According to rev-vdW-DF2, cyclo[C(CHC)CHCHCHCH] adsorbed on Rh(111) precovered with 4.0 CO per nm² (periodic surface cell of 1.01 square nanometres) has a shortest adsorbate-to-substrate C–Rh bond distance of 1.95 Å and a largest C-C bond length inside the adsorbate of 1.49 Å.